## monoclinic Al3YN4 (Cm), Ce dopant on an Y site, ordered alloy
hybrid DFT (HSE06) results
closest cerium–nitrogen distance, charge state +1: 2.09 Å
displacement of Ce from the lattice site in charge state +1: 0.02 Å
closest cerium–nitrogen distance, charge state 0: 2.17 Å
displacement of Ce from the lattice site in charge state 0: 0.03 Å